## Sm$_2$Ge$_2$O$_7$ (samarium pyrogermanate) [Fd-3m], O-site vacancy (VO)
the study of a defect (r²SCAN, against HSE06's band edges) results
defect's formation energy in mid-gap, under the growth that favours it: 0.36 eV

## terbium titanium silicide (TbTiSi) [P4/nmm]
DFT-r2SCAN results
shear modulus: 58 GPa
Young's modulus: 144 GPa

## zirconium nickel tin antimonide (Zr$_4$Ni$_4$Sn$_3$Sb) [P-43m]
DFT-r2SCAN results
density: 7.84 g/cm³
energy above competing phases: -9 meV/atom
cohesive energy: 5.23 eV/atom
states at Fermi level: 0.27 per eV per atom

## Co$_3$Rh$_2$Pd$_4$ intermetallic [R-3m]
DFT-r2SCAN results
shear modulus: 84 GPa
Young's modulus: 223 GPa

## RePt intermetallic [P6$_3$/mmc]
DFT-r2SCAN results
formation energy: 0.02 eV per atom

## Lu$_2$Hf$_2$O$_7$ (lutetium hafnate) [Cm], (0 1 0) slab
DFT-r2SCAN results
surface energy: 1.50 J/m²

## LiCuSiS$_3$ (0 1 0) surface [Cc], against: water
r²SCAN+rVV10 results
remark: a learned potential puts a cut that couldn't be used 0.08 J/m² lower
semilocal ionisation energy: 5.53 eV
semilocal electron affinity: 3.41 eV

## Y$_2$Co$_3$Ga intermetallic [P6$_3$/mmc], (10-12) slab
RPBE results
adsorption energy of whole N2 in RPBE: -0.84 eV

## Na$_2$La$_2$Cu(BO$_3$)$_3$ [Amm2]
DFT-HSE06 results
calculated least direct gap: 4.50 eV

## WS4 [C2/c], neutral W vacancy, W-rich
r²SCAN+rVV10 results
formation energy: 2.69 eV

## Ra$_2$PO$_2$N$_2$H [P2$_1$2$_1$2$_1$]
r²SCAN+D4 results
formation energy: -1.83 eV per atom

## Ca$_7$PtGa$_{16}$Se$_{16}$S$_{16}$ [P2]
r²SCANh results
volume: 23.8 Å³ per atom

## tantalum tin carbide (Ta$_3$SnC$_2$) [P6$_3$/mmc]
DFT-r2SCAN results
density: 13.54 g/cm³
energy above competing phases: 120 meV/atom
cohesive energy: 7.53 eV/atom
states at Fermi level: 0.36 per eV per atom

## PdGe$_4$O$_4$ [F-43m]
DFT-HSE06 results
calculated least direct gap: 3.55 eV

## KPtGa$_6$ intermetallic [P4/mmm], (1 1 1) slab
r²SCAN+rVV10 results
work function: 3.23 eV

## Co$_2$Ni$_3$Zn$_2$Ga$_2$Ge$_2$ [Immm]
DFT-r2SCAN results
bulk modulus: 144 GPa

## YTi$_2$O$_5$F [Pnma]
DFT-HSE06 results
calculated least direct gap: 4.69 eV
density: 4.61 g/cm³
energy above competing phases: 15 meV/atom

## calcium titanium niobium nitride (CaTi$_2$Nb$_4$N$_{10}$) [Cm], compare: mixture
RPBE results
volume in RPBE: 12.62 Å³ per atom
formation energy in RPBE: -0.896 eV per atom

## Ta11Ru6Hg2 [I4/mmm]
DFT-r2SCAN results
magnetic moment: 0.00 μB per atom

## molybdenum zinc gallium nitride (Mo$_6$ZnGa$_3$N$_2$) [R32]
DFT-r2SCAN results
magnetic moment: 0.00 μB per atom

## thorium magnesium aluminum silicide (ThMgAl$_{44}$Si$_{14}$) [P4/m]
DFT-PBEsol results
density: 3.15 g/cm³
energy above competing phases: 104 meV/atom
states at Fermi level: 0.41 per eV per atom

## IrSbS [Pmn2$_1$]
r²SCAN+rVV10 results
density: 9.97 g/cm³
energy above competing phases: 44 meV/atom
cohesive energy: 5.05 eV/atom
observed: IrSbS (tolovkite, P213): density = 10.5 g/cm³ (calculated from X-ray cell)

## titanium vanadium boride (Ti$_8$VB$_{18}$) [P6/mmm]
DFT-r2SCAN results
formation energy: -1.07 eV per atom

## ZnSi4N4 [P21/c]
DFT-HSE06 results
calculated band gap: 0.97 eV